Computed values

O vacancy with 2 added H atoms near the amorphous HfO2/amorphous In3GaZn2O8 interface (within non-crystalline In3GaZn2O8, 0.5 Å from interface no. 2) was studied in HSE06 hybrid DFT (remark: one site in one model; one charge is only metastable; the glass itself may hold the carrier; this method missed its lab check), where its trap energy E_T − E_V for the +2/0 transition, with respect to the a-In3GaZn2O8 valence band equals 3.11 eV.
a single oxygen vacancy flanked by 2 N that substitute for 2 O, near the interface of amorphous Al2O3 on amorphous In3GaZn2O8 (within non-crystalline In3GaZn2O8, 0.4 Å from interface no. 1) was studied in TASK (remark: one site in one model; the glass itself may hold the carrier; includes a wider rearrangement of the stack; an unsure charge correction; the same calculation in HSE06 missed its lab check), where its trap energy E_T − E_V for the +4/+1 transition, with respect to the a-In3GaZn2O8 valence band equals 0.61 eV.